| Crystal | Space group | System | Functional | Remark | Result |
|---|---|---|---|---|---|
| (10-11) CoIr2Ti4 surface | No. 166 | 10.9 Å film | r2SCAN+rVV10 | doubtful | work function 3.72 eV |
| IrIn3 | Pnma | - | PET-OMAD-S (machine-learned potential) | - | volume per atom 20.5 Å3/atom |
| chalcopyrite AgInSe2 | I-42d | Pt substituting for In, 1 in 8 | MACE-MPA-0 (machine-learned potential) | - | energy of substitution 1.87 eV |
| (110) In4PdY5 surface | No. 123 | 5.0 Å film | PET-OMAD-S (machine-learned potential) | - | specific surface energy 0.87 J/m² |
| AlCa2GeP | No. 11 | - | PET-OMat-S+D3(BJ) (machine-learned potential) | - | compression modulus 53 GPa |
| β-cristobalite SiO2 | I-42d | Cr substituting for Si, 1 in 16 | r2SCAN+rVV10 | - | total magnetization of the cell 2 μ_B; largest atomic spin magnetic moment 1.612 μ_B |
| Ga4LaPd | No. 63 | - | DFT-PBEsol | - | formation enthalpy -0.68 eV per atom |
| AuInLa3Mg2Pt2 | No. 38 | neutral Mg-on-In antisite defect (Mg_In), 36-atom cell | r2SCAN+SOC | - | N(E) within ~0.4 eV of EF 0.665 states/eV per atom |
| TiCr2 | Fd-3m | Ta substituting for Ti, 1 in 8 | r2SCAN+SOC | - | energy of substitution -0.27 eV |
| Na2CaSnBr6 | R3 | Hg substituting for Na (site 2 of 2), 1 in 6 | revM06 | - | calculated energy gap between occupied and unoccupied states 2.553 eV; total magnetization of the cell 1 μ_B; largest atomic spin magnetic moment 0.458 μ_B |
| α-lead dioxide | No. 60 | Ge substituting for Pb (Ge_Pb), 1 in 8 | LAK | doubtful: it includes the strain energy of another functional's geometry | energy of substitution -1.55 eV |
| CrITe2 | No. 12 | - | r2SCAN+D3(BJ) | - | magnetic moment 0.75 Bohr magnetons per atom |
| WH | P-3m1 | - | DFT (r2SCAN) | - | a-axis length 2.928 angstrom; c-axis length 4.729 angstrom |
| TiMn2O6 | P-31m | (10-10) surface, 4.1 Å film | DFT (r2SCAN) | not the ground state | magnetic moment 0.67 Bohr magnetons per atom |
| GaTiZnZr | No. 22 | - | DFT-PBEsol | - | c-axis length 7.716 angstrom; theoretical density 6.909 g/cm^3; mean NN distance 2.827 angstrom; average distance between Ga and its 12 nearest neighbours 2.859 angstrom |
| (001) GeRhTe surface | No. 61 | 11.5 Å film | DFT-PBEsol | - | electron affinity χ 4.80 eV |
| GaSbSe2Te | - | Br substituting for Se (Br_Se) (2-fold site) in a sheet, 1 in 8 | DFT (r2SCAN) | doubtful | work function 4.84 eV |
| (001) N5Zr4 surface | No. 12 | 20.4 Å film | hybrid DFT (HSE06) | - | N(E) within ~0.2 eV of EF 0.165 states/eV per atom |
| barium nickelate | No. 186 | Ti substituting for Ba (Ti_Ba), 1 in 6 | hybrid DFT (HSE06) | - | calculated widest band gap in the vicinity of the Fermi level 1.943 eV; calculated energy gap between occupied and unoccupied states 0.112 eV; total magnetization of the cell 2 μ_B; largest atomic spin magnetic moment 0.795 μ_B |
| GePd3 | No. 140 | neutral Pd-site vacancy (V_Pd) (12-fold site), 32-atom cell | DFT (r2SCAN) | - | N(E) within ~0.4 eV of EF 0.321 states/eV per atom |
| HfNiPtZn | No. 216 | neutral Zn-on-Pt antisite defect (Zn_Pt), 32-atom cell | BEEF-vdW | - | N(E) within ~0.4 eV of EF 0.569 states/eV per atom |
| Al5Mo | No. 182 | Sn substituting for Al (Sn_Al) (site 2 of 3), 1 in 30 | DFT-PBEsol | - | energy of substitution 0.92 eV |
| Ba2CuO6W | No. 139 | neutral interstitial F atom (F_i), 30-atom cell | hybrid DFT (HSE06) | - | calculated energy gap between occupied and unoccupied states 0.000 eV; total magnetization of the cell 2 μ_B; largest atomic spin magnetic moment 0.593 μ_B |
| Pd8AuSn2 | Immm | (001) surface, 12.0 Å film | DFT (r2SCAN) | - | work function 4.79 eV |
| Au3Ni3Te8 | No. 166 | As substituting for Au (As_Au) (4-fold site), 1 in 6 | DFT (LDA) | doubtful: it includes the strain energy of another functional's geometry | energy of substitution 0.63 eV |
| AlCNb2 MAX phase | No. 194 | - | WC | - | N(E) within ~0.4 eV of EF 0.364 states/eV per atom |
| CoNb2Si2 | No. 12 | - | HSEsol | - | N(E) within ~0.4 eV of EF 0.359 states/eV per atom |
| (010) AlCuSeTe surface | No. 9 | 8.2 Å film | DFT (r2SCAN) | - | electron affinity χ 3.94 eV |
| Mg3SSe4Zn2 | No. 5 | - | DFT (LDA) | - | energy of mixing ΔE_mix (reference states: Zn5SSe4 and Mg5SSe4, both in space group I-4) 11.71 meV per atom |
| Cu8Sb | I4/mmm | - | hybrid DFT (HSE06) | - | N(E) within ~0.4 eV of EF 0.239 states/eV per atom |
| ZrTaCo4 | F-43m | - | r2SCAN+rVV10 | - | N(E) within ~0.4 eV of EF 1.043 states/eV per atom; spin polarisation near the Fermi level 3.95 %; largest atomic spin magnetic moment 1.420 μ_B |
| Zn4AuP7 | P1 | far pair | DFT (r2SCAN) | doubtful: the reference from which the result counts may be unsound | pair interaction energy (negative = attractive) -0.087 eV |